When tetragonal Th2AlH4 (I4/mcm) is calculated with GGA-PBEsol, the density of states within about 0.4 eV of the Fermi energy is 0.300 states/eV per atom, the Voigt–Reuss–Hill shear modulus is 65.56 GPa, the Young's modulus E in the Hill approximation is 162.8 GPa, the elastic stiffness c11 is 181.9 GPa, the elastic stiffness c12 is 68.46 GPa and the elastic stiffness c13 is 57.80 GPa.
When hexagonal ordered W0.5Mo0.5S2 (P-6m2) is calculated with rev-vdW-DF2, the crystal density is 6.306 g/cm3, the avg. NN distance r_NN is 2.413 Å, the a is 3.168 Å, the c is 12.36 Å and the mean bond length between the Mo site and its 6 nearest neighbours is 2.410 Å.
When rhombohedral ordered MgGe0.5Si0.5O3 (R3) (-2% biaxial strain in the (0001) plane) is calculated with SevenNet-0 (machine-learned potential), the strain energy per atom is 11.30 meV atom⁻¹ and the mean in-plane stress (negative in compression) is -9.691 GPa.
When orthorhombic ordered PbS0.25Se0.75 (Pmm2) is calculated with HSE, the calculated E_gap is 0.64 eV.